First-principles data

Compound  Symmetry  Method  V<sub>zz</sub>(Sr) [×10²¹ V/m²]  η<sub>Q</sub>(Sr)  Absolute value of eQV_zz/h at the strontium nucleus [MHz]  Highest pure quadrupole resonance frequency of strontium [MHz]  V<sub>zz</sub>(Ru) [×10²¹ V/m²]  η<sub>Q</sub>(Ru)
SrRu<sub>2</sub>As<sub>2</sub>  I4/mmm  r2SCAN  -5.00  0.00  36.9  6.15  3.92  0.00